First-principles data

When ordered NaMg₀.₅Zn₀.₅Bi (Ibam) is calculated with r2SCAN+rVV10, the effective mass of holes in the a direction is 0.22 m_0, the hole effective mass along the c axis is 0.22 m_0 and the b-axis hole mass mh,b is 1.2 m_0. When Ca₂LaInO (P4/mmm) is calculated with r²SCAN, the mean net atomic charge of Ca from Bader analysis is 1.31 e, the mean net atomic charge of La from Bader analysis is 1.30 e, the mean net atomic charge of In from Bader analysis is -2.40 e and the mean net atomic charge of O from Bader analysis is -1.53 e. When Pd₅Pt₂Cu (Immm) is calculated with r²SCAN, the elastic modulus c11 is 312 GPa, the elastic modulus c12 is 135 GPa, the elastic modulus c13 is 178 GPa, the elastic modulus c22 is 287 GPa, the elastic modulus c23 is 187 GPa and the elastic modulus c33 is 255 GPa. We ran r2SCAN+U on Nb3VO8 (Cm) and found that its magnetic moment per atom is 0.25 μB per atom. We ran r²SCAN on NbCo4In (F-43m) and found that its bare plasma frequency ωpl is 2.41 eV, its root mean square (RMS) electron velocity on the Fermi surface is 1.76 ×10⁵ m/s, its electrical resistivity times electron MFP is 15.7 ×10⁻¹⁶ Ω m² and its charge-current spin polarization Pj is -65 %. When Ir₂InB₂ (Fddd) is calculated with r²SCAN, the L* is 69, the color coordinate a* is 3, the CIE 1976 b* coordinate is -2 and the CIELAB chroma C* is 3. When ordered K₀.₅Li₀.₅InO₂ (Cmcm) is calculated with r2SCAN shifted to the HSE06 gap, the index of refraction along a at a wavelength of 589 nm is 2.01, the refractive index along the b axis at 589 nm is 2.00 and the c-axis refractive index at 589 nm is 2.01. We ran r²SCAN on Co₃CuGa₄ (P4/mmm) and found that its maximum integrated spin magnetization within an atomic sphere is 0.81 μB.